Q: What does r2SCAN+U give for monoclinic Hg₄NiF₁₀ (C2/m, No. 12)?
A: The electric field gradient (EFG) Vzz at nickel nuclei is 8.42 ×10²¹ V/m², the asymmetry parameter of the electric field gradient at Ni is 0.66, the abs(CQ) for Ni is 33.0 MHz and the maximum nickel nuclear quadrupole resonance (NQR) frequency is 17.7 MHz.

Task: estimate the r2SCAN result for orthorhombic SrLaZn₁₀ (Pmmm, No. 47).
Answer: electric field gradient (EFG) Vzz at strontium nuclei 1.30 ×10²¹ V/m², asymmetry parameter of the electric field gradient at Sr 0.43, abs(CQ) for Sr 9.56 MHz, maximum strontium nuclear quadrupole resonance (NQR) frequency 1.57 MHz, electric field gradient (EFG) Vzz at lanthanum nuclei 1.19 ×10²¹ V/m² and asymmetry parameter of the electric field gradient at La 0.51

Q: What does r2SCAN give for YV6Ge6 (Immm)?
A: The electric field gradient (EFG) Vzz at yttrium nuclei is -2.84 ×10²¹ V/m² and the asymmetry parameter of the electric field gradient at Y is 0.42.

Q: What does r2SCAN give for tetragonal Y₂AuAl₂ (P4/mbm, No. 127)?
A: The electric field gradient (EFG) Vzz at yttrium nuclei is -5.24 ×10²¹ V/m², the asymmetry parameter of the electric field gradient at Y is 0.41, the electric field gradient (EFG) Vzz at aluminum nuclei is -2.18 ×10²¹ V/m², the asymmetry parameter of the electric field gradient at Al is 0.18, the abs(CQ) for Al is 7.72 MHz and the maximum aluminum nuclear quadrupole resonance (NQR) frequency is 2.30 MHz.

Q: What does r2SCAN give for monoclinic Ag₈Al₂Sn (C2/m, No. 12)?
A: The electric field gradient (EFG) Vzz at aluminum nuclei is -0.54 ×10²¹ V/m², the asymmetry parameter of the electric field gradient at Al is 0.18, the abs(CQ) for Al is 1.91 MHz and the maximum aluminum nuclear quadrupole resonance (NQR) frequency is 0.570 MHz.

Q: What does r2SCAN+U give for orthorhombic Y₂BiPuO₈ (Cmmm, No. 65)?
A: The electric field gradient (EFG) Vzz at yttrium nuclei is 4.64 ×10²¹ V/m², the asymmetry parameter of the electric field gradient at Y is 0.43, the electric field gradient (EFG) Vzz at bismuth nuclei is -23.3 ×10²¹ V/m², the asymmetry parameter of the electric field gradient at Bi is 0.97, the abs(CQ) for Bi is 237 MHz and the maximum bismuth nuclear quadrupole resonance (NQR) frequency is 36.4 MHz.

Task: estimate the r2SCAN result for orthorhombic Au₃InSn (Pmmn, No. 59).
Answer: electric field gradient (EFG) Vzz at indium nuclei -8.24 ×10²¹ V/m², asymmetry parameter of the electric field gradient at In 0.04, abs(CQ) for In 154 MHz, maximum indium nuclear quadrupole resonance (NQR) frequency 25.6 MHz, electric field gradient (EFG) Vzz at tin nuclei -9.24 ×10²¹ V/m² and asymmetry parameter of the electric field gradient at Sn 0.43

Task: estimate the r2SCAN+rVV10 result for monoclinic Bi₂WO₄(TeO₃)₂ (C2/c, No. 15).
Answer: electric field gradient (EFG) Vzz at bismuth nuclei -19.3 ×10²¹ V/m², asymmetry parameter of the electric field gradient at Bi 0.44, abs(CQ) for Bi 196 MHz, maximum bismuth nuclear quadrupole resonance (NQR) frequency 32.2 MHz, electric field gradient (EFG) Vzz at tungsten nuclei -21.3 ×10²¹ V/m² and asymmetry parameter of the electric field gradient at W 0.74

Q: What does r2SCAN give for tetragonal Nb₃Ge (I-4, No. 82)?
A: The electric field gradient (EFG) Vzz at germanium nuclei is 6.17 ×10²¹ V/m², the asymmetry parameter of the electric field gradient at Ge is 0.40, the abs(CQ) for Ge is 29.2 MHz and the maximum germanium nuclear quadrupole resonance (NQR) frequency is 4.81 MHz.

Q: What does r2SCAN give for cubic Ni₃Te₄ (Fd-3m, No. 227)?
A: The electric field gradient (EFG) Vzz at tellurium nuclei is -2.51 ×10²¹ V/m² and the asymmetry parameter of the electric field gradient at Te is 0.00.

Task: estimate the r2SCAN+rVV10 result for monoclinic C₂H₁₆B₉N (P2₁, No. 4).
Answer: electric field gradient (EFG) Vzz at nitrogen nuclei -2.19 ×10²¹ V/m², asymmetry parameter of the electric field gradient at N 0.03, abs(CQ) for N 1.08 MHz and maximum nitrogen nuclear quadrupole resonance (NQR) frequency 0.818 MHz

Q: What does r2SCAN+U give for trigonal CdCo₂F₆ (P-31m, No. 162)?
A: The electric field gradient (EFG) Vzz at fluorine nuclei is -7.37 ×10²¹ V/m² and the asymmetry parameter of the electric field gradient at F is 0.47.

Task: estimate the r2SCAN result for monoclinic Sc₆SiP₂Te₃ (C2/m, No. 12).
Answer: electric field gradient (EFG) Vzz at silicon nuclei 0.20 ×10²¹ V/m², asymmetry parameter of the electric field gradient at Si 0.74, electric field gradient (EFG) Vzz at phosphorus nuclei -0.12 ×10²¹ V/m² and asymmetry parameter of the electric field gradient at P 0.23

Task: estimate the r2SCAN result for La2MgHf (P4/mmm).
Answer: electric field gradient (EFG) Vzz at lanthanum nuclei -13.2 ×10²¹ V/m², asymmetry parameter of the electric field gradient at La 0.00, abs(CQ) for La 65.7 MHz, maximum lanthanum nuclear quadrupole resonance (NQR) frequency 14.1 MHz, electric field gradient (EFG) Vzz at magnesium nuclei -0.19 ×10²¹ V/m² and asymmetry parameter of the electric field gradient at Mg 0.00

Task: estimate the r2SCAN+rVV10 result for orthorhombic Rb₂KCl₃ (Immm, No. 71).
Answer: electric field gradient (EFG) Vzz at rubidium nuclei 0.62 ×10²¹ V/m², asymmetry parameter of the electric field gradient at Rb 0.23, abs(CQ) for Rb 2.01 MHz, maximum rubidium nuclear quadrupole resonance (NQR) frequency 1.01 MHz, electric field gradient (EFG) Vzz at potassium nuclei -0.52 ×10²¹ V/m² and asymmetry parameter of the electric field gradient at K 0.90

Task: estimate the r2SCAN+rVV10 result for tetragonal Cs₃Hg₂Br₅Cl₂ (I4/mmm, No. 139).
Answer: electric field gradient (EFG) Vzz at chlorine nuclei 11.0 ×10²¹ V/m², asymmetry parameter of the electric field gradient at Cl 0.00, abs(CQ) for Cl 21.8 MHz and maximum chlorine nuclear quadrupole resonance (NQR) frequency 10.9 MHz